Calculated properties

Compound & Functional & d(ad–Ir), shortest, most stable site [Å] & Δz from the clean surface's topmost atom, at the most stable binding site [Å] & Bader charge at the lowest-energy site [e] & Adatom local spin magnetic moment, magnitude, by Hirshfeld analysis at the energetically most favorable site [μ_B] & hcp-hollow energy minus fcc-hollow energy [eV] \\
\hline
isolated Cu adatom on Ir(111) under 3% biaxial compressive strain & r2SCAN+rVV10 & 2.49 & 1.98 & 0.32 & 0.00 & 0.037 \\